DFT results

| Crystal | Space group | System | Method | Calculated energy gap [eV] |
|---|---|---|---|---|
| K₂CaSe₂ | P-3m1 | +0.8% (10-10) biaxial strain | DFT-PBEsol | 2.05 |